{"formula": "single N₂ molecule in an interstitial position in amorphous 1:5 In-Ga oxide", "case": "charge: 0, species: N₂ molecule, metal–N bonds: none", "xc": "r2SCAN meta-GGA", "remark": "a learned potential made the glass", "d(N–N) [angstrom]": 1.096, "harmonic wavenumber of the highest localised defect vibration (host immobilised) [cm^-1]": 2366, "average net Bader charge on that N [e]": -0.04}
{"formula": "(111)-oriented CoSi₂ with a bare surface ending in the atomic planes Si, Co, Si", "case": "reacted SiMeCl3 (split into CH3Cl2Si (on Co and Si) and Cl (on Co and Si)), coverage 0.91 × 10¹⁴ cm⁻²", "xc": "r2SCAN on r2SCAN+rVV10 geometries", "remark": "other products may be lower", "Φ (with adsorbate) [eV]": 4.89}
{"formula": "reaction TaH(Cp)* → Ta(Cp)* + H* on N-terminated ε-TaN(10-11)", "xc": "harmonic transition-state theory on r2SCAN+rVV10//rev-vdW-DF2", "remark": "the same calculation in rev-vdW-DF2 missed its lab check on barriers", "log10 k_fwd (s⁻¹) at 200 °C": 7.5, "log10 k_fwd (s⁻¹) at 300 °C": 8.5, "log10 k_fwd (s⁻¹) at 400 °C": 9.2, "log10 of the reverse rate constant in s⁻¹ at 300 °C, per site at unit coverages": 7.8}
{"formula": "hydroxylated m-ZrO₂(-111) at a bridging OH coverage of 4.5 nm⁻²", "case": "surface Zr atom (bonded to 6 O, and to Cl of the adsorbate; 1.6 Å below the adsorbate-free surface's top heavy atom; one of 2 alike) beside reacted Si(nPr)Cl3 (split into C3H7Cl2Si (on O and Zr) and Cl (on Zr)), coverage 0.75 × 10¹⁴ cm⁻²", "xc": "r2SCAN ΔSCF on r2SCAN+rVV10 geometries", "remark": "its lab check passed, but had no case like this; other products may be lower; less sure for a transition metal in a compound", "Zr 3d5/2 chemical shift referenced to the substrate's own Zr 3d5/2 line [eV]": 0.09, "initial-state component of the Zr 3d5/2 binding energy shift with respect to the substrate line [eV]": 0.05, "final-state contribution to the Zr 3d5/2 core-level shift relative to the substrate peak [eV]": 0.04}
{"formula": "clean Si₀.₅Ge₀.₅(001)-(2×1) strained to Si (−2.0%)", "case": "reaction BH3(g) → BH2* + H* (dissociative adsorption; BH2 goes to the Si atom and H to the Ge atom) at the two atoms of one dimer (bare Si and bare Ge), 2.36 nm² simulation cell", "xc": "r2SCAN+rVV10", "remark": "one random arrangement of the alloy", "zero-point correction to Ea from the adsorbed state [eV]": -0.04, "ZPE contribution to the saddle-point energy relative to the separated reactants [eV]": 0.04, "ZPE correction to the adsorption energy of the unreacted adsorbed state [eV]": 0.08, "ZPE(product) − ZPE(separated reactants) [eV]": 0.06}
{"formula": "low-density amorphous structure of InGaZnO₄ at 5.53 grams per cubic centimetre", "case": "Ga atom (neighbours O at 1.84, 1.86 and 1.89 Å; H at 1.65 Å; nearest metal Zn at 2.86 Å; 1.65 Å from the defect) at an O vacancy holding two H (charge 0; as two H on metals; the missing O was bonded to 1 In and 2 Ga; nearest metals Ga at 1.6 Å, In at 2.2 Å, Ga at 2.5 Å, Zn at 2.9 Å and Ga at 3.6 Å)", "xc": "HSE06 on r2SCAN geometries", "remark": "such values missed their lab check; a learned potential made the glass", "nuclear quadrupole coupling constant C_Q of ⁷¹Ga [MHz]": -9.5, "quadrupole asymmetry parameter η": 0.72}
{"formula": "bare ruthenium(0001)", "case": "(cyclopentadienyl)tris(dimethylamido)hafnium adsorbed on a full inhibitor layer of trimethylamine (bound by NMe3 → C3H8N* + ½ H2; 3.2 per nm²), 1.57 nm² periodic slab model", "xc": "optB88-vdW//r2SCAN+rVV10", "remark": "not checked against measurements", "adsorption energy of the intact molecule, negative when bound [eV]": -0.99}
{"formula": "non-crystalline In-Zn oxide of metal composition In:Zn = 1:1", "case": "O atom (bonded to 3 In and 1 Zn at 1.93 to 2.30 Å), defect-free, melt-quenched sample 1", "xc": "HSE06 on r2SCAN geometries", "remark": "such values missed their lab check; a learned potential made the glass", "¹⁷O quadrupolar coupling constant C_Q [MHz]": -2.50}
{"formula": "MgO", "case": "Tc_Mg defect, lowest-energy structure taken separately for each charge", "xc": "HSE06 hybrid DFT", "remark": "the supercell may bias an open shell's anisotropy; not checked against measurements", "thermodynamic transition level ε(+1/0) relative to the valence band maximum at a hydrostatic volumetric strain of -1.5% [eV]": 4.104, "thermodynamic transition level ε(+1/0) relative to the valence band maximum at a hydrostatic volumetric strain of +1.5% [eV]": 4.104, "ε(+1/0) − E_VBM at -2% (001) biaxial strain, lowest-energy orientation [eV]": 4.037, "ε(+1/0) − E_VBM at +2% (001) biaxial strain, lowest-energy orientation [eV]": 4.098, "defect level E(+1/0) − Ev in the most stable orientation, uniaxially stressed along [110] to -1% strain [eV]": 4.067, "defect level E(+1/0) − Ev in the most stable orientation, uniaxially stressed along [110] to +1% strain [eV]": 4.062}
{"formula": "gaseous ZrCpH2", "case": "name: (cyclopentadienyl)dihydridozirconium", "xc": "PBE0-D3(BJ)//ωB97X-D3(BJ)", "remark": "not checked against measurements", "first vertical ionization energy [eV]": 6.60, "adiabatic ionization energy (AIE) [eV]": 6.23, "vertical electron affinity EA_v [eV]": 0.50, "adiabatic electron affinity (AEA) [eV]": 0.72, "VDE of the anion [eV]": 0.86}
{"formula": "hydroxylated β-Ga2O3(010), with 5.8 terminal OH and 5.8 bridging OH per nm²", "case": "etch step HBr(g) → Br (on 1 Ga) + H (on 1 OH) (HBr splitting its H-Br bond, starting over Ga and O), lateral cell size: 1.37 nm²", "xc": "r2SCAN+rVV10", "remark": "charges from the smooth valence density", "q_Bader summed over the atoms from the gas (adsorbed product state) [e]": 0.07}
{"formula": "H-terminated Ge(100)-(2×1) (one H per dimer atom)", "case": "surface Ge atom (bonded to 3 Ge, and to Hf of the adsorbate; 0.2 Å above the adsorbate-free surface's top heavy atom) beside the adsorbed product of the step Ge-H* + Hf(NEtMe)4 → Ge-Hf(NEtMe)3* + HNEtMe, coverage 0.78 × 10¹⁴ cm⁻²", "xc": "r2SCAN ΔSCF on r2SCAN+rVV10 geometries", "remark": "its lab check passed, but had no case like this; a 3p hole stands in for the 3d one; the product may have lower forms", "Ge 3d5/2 XPS binding energy referred to the vacuum level of the surface before adsorption and calibrated to a single measured peak [eV]": 33.28, "Ge 3d5/2 chemical shift referenced to the substrate's own Ge 3d5/2 line [eV]": -0.38, "initial-state component of the Ge 3d5/2 binding energy shift with respect to the substrate line [eV]": -0.44, "final-state contribution to the Ge 3d5/2 core-level shift relative to the substrate peak [eV]": 0.06}
{"formula": "Pt in place of one Ru atom 4.2 Å below the Al/Ru-terminated RuAl(110) surface", "xc": "rev-vdW-DF2", "Pt height above the topmost atoms of the clean surface [angstrom]": -4.21, "displacement Δr of Pt from its nominal lattice site [angstrom]": 0.01, "nearest Pt–Al separation [angstrom]": 2.63, "nearest Pt–Ru separation [angstrom]": 2.97, "QTAIM charge of Pt [e]": -2.13, "largest atomic displacement in the host lattice [angstrom]": 0.06}
{"formula": "SiH₃(NiPr₂) adsorption complex on OH-covered amorphous Al₂O₃, with 7.2 OH groups/nm²", "case": "undissociated, 0.90 molecules/nm²", "xc": "ωB97M-V//r2SCAN+rVV10", "remark": "not checked against measurements; one small patch, and a learned potential made the glass; the surface is metastable, as it has a lower form", "electronic adsorption energy ΔE_ads, exothermic negative [eV]": -1.01}
{"formula": "the reaction Al(N(CH3)2)3Br* → Al(N(CH3)2)2Br* + N(CH3)2* on Al-terminated Al3Ti(110)", "xc": "RPBE//rev-vdW-DF2", "remark": "this method puts whole depositions too far uphill", "energy of reaction with all species adsorbed separately [eV]": -1.13}
{"formula": "2H-WS2", "sg": "P63/mmc", "case": "Cl on S's site next to interstitial H, 2H polytype, at the measured lattice, charge 0", "xc": "r2SCAN meta-GGA", "remark": "such values missed their lab check, which had only other elements", "initial-state ΔEB(W 4f), defective minus perfect crystal, for a single atom 2.5 Å from the defect centre (lower signed value of 2 site types there) [eV]": -0.73, "W 4f BE(defective) − BE(pristine), initial state only, 2-atom mean for the higher-valued of 2 kinds of site at 2.5 Å from the defect centre [eV]": 0.23, "S 2p binding-energy shift from the defect-free crystal in the initial-state approximation (average of 3 atoms 3.0 Å from the defect center) [eV]": -0.04, "S 2p binding-energy shift from the defect-free crystal in the initial-state approximation (average of 2 atoms 3.2 Å from the defect center) [eV]": 0.02, "S 2p binding-energy shift from the defect-free crystal in the initial-state approximation (average of 2 atoms 3.5 Å from the defect center) [eV]": 0.06, "S 2p binding-energy shift from the defect-free crystal in the initial-state approximation (average of 2 atoms 3.6 Å from the defect center) [eV]": 0.01}
{"formula": "V_O + F near the interface of a-Al₂O₃ on a-In₃GaZn₂O₈", "case": "in the amorphous Al₂O₃, 2.2 Å away from interface 1", "xc": "HISS", "remark": "one site in one model; not checked against measurements", "binding energy with respect to atomic F (positive = exothermic binding), q = +1 → +1 [eV]": 6.89}
{"formula": "gaseous MoCp2Cl2", "case": "name: dichlorobis(cyclopentadienyl)molybdenum", "xc": "binary-encounter-Bethe (BEB) theory on Hartree-Fock orbitals with an ωB97M-V threshold", "remark": "not checked against measurements; Hartree-Fock's electronic state may differ from DFT's", "electron-impact ionisation rate coefficient for Maxwellian electrons at kT = 2 eV [m³/s]": 1.6e-15, "electron-impact ionisation rate coefficient for Maxwellian electrons at kT = 3 eV [m³/s]": 9.9e-15, "electron-impact ionisation rate coefficient for Maxwellian electrons at kT = 5 eV [m³/s]": 5.3e-14, "electron-impact ionisation rate coefficient for Maxwellian electrons at kT = 10 eV [m³/s]": 2.5e-13}
{"formula": "TiN", "sg": "Fm-3m", "case": "1/6[-1-12](111) slip", "xc": "r2SCAN meta-GGA", "remark": "not checked against measurements", "unstable stacking-fault energy, relaxed only along the normal [mJ/m²]": 1673, "fractional slip displacement at the energy maximum, relaxed only along the plane normal": 0.6, "ideal shear strength (atoms relaxed only normal to the slip plane) [GPa]": 26.73, "γ-surface energy at the full slip vector, atoms relaxed only perpendicular to the slip plane [mJ/m²]": 1082}
{"formula": "gaseous GeClI⁺", "case": "doublet, cation of: chloroiodogermylene", "xc": "ωB97X-D3(BJ)", "harmonic wave number ν̃ of vibration 1 of 3 in order of increasing energy [cm^-1]": 104, "harmonic wave number ν̃ of vibration 2 of 3 in order of increasing energy [cm^-1]": 253, "harmonic wave number ν̃ of vibration 3 of 3 in order of increasing energy [cm^-1]": 490}
{"formula": "the reaction N2H4* → 2 NH2* on Mo(110) precovered with 10.7 O per nm²", "case": "1.12 nm² cell", "xc": "rev-vdW-DF2", "remark": "not checked against measurements; the layer has a lower arrangement that the search missed", "energy of reaction with all species adsorbed separately [eV]": -2.33}
{"formula": "β-Si3N4(0001) with 6.0 NH2 and 6.0 NH per nm²", "case": "band of the N-H stretch of weakly hydrogen-bonded NH2 bonded to Hf and Si (the lower in wavenumber of 2 such; one mode per cell) at the reacting site after the step N-HfCl3* + NH3 → N-HfCl2(NH2)* + HCl (earlier: HfCl4 binds at N-H and loses Cl as HCl), 1.5 nm² cell", "xc": "r2SCAN+rVV10", "remark": "such values missed their lab check in r2SCAN+rVV10; the product may have lower forms; rough for a hydrogen-bonded group", "anharmonic vibrational frequency in the Morse approximation [cm^-1]": 3194}
{"formula": "low-k organosilicate glass (SiCOH) with a 1:3 CH3:Si ratio (Si₃₀C₁₀O₅₅H₃₀ supercell)", "case": "one H2O molecule, static geometry at the minimum-energy site of one simulation cell, centre 2.73 Å from the closest atom of the guest-free glass, closest contact H···O = 2.15 Å", "xc": "r2SCAN+rVV10", "remark": "the glass is a bond-switching model", "rigid-host harmonic ω_max of the guest [cm^-1]": 3810, "rigid-host harmonic frequency ω of guest mode 2 (in descending order of frequency) [cm^-1]": 3710, "3rd highest harmonic normal-mode frequency of the gas species with the glass network fixed [cm^-1]": 1600, "4th highest harmonic vibrational wavenumber of the guest in the rigid glass [cm^-1]": 440, "5th highest harmonic vibrational wavenumber of the guest in the rigid glass [cm^-1]": 380, "6th highest harmonic vibrational wavenumber of the guest in the rigid glass [cm^-1]": 280}
{"formula": "stack of α-In2Se3-type Ga2Se3 (fourfold side up), α-In2Se3-type Ga2Se3 (fourfold side down) and α-In2Se3-type Ga2Se3 (fourfold side up) (bottom to top) in AcBbA BcCaB CbAaC stacking", "case": "registry given bottom first, anions in caps", "xc": "rev-vdW-DF2", "remark": "not checked against measurements", "in-plane lattice constant held at the single-layer value [angstrom]": 3.808, "interlayer binding energy Eb per interface [meV/Å²]": 16.70, "ΔV (top vacuum − bottom vacuum) [mV]": 1135.0, "out-of-plane 2D polarization (positive upward) [pC/m]": 10.05}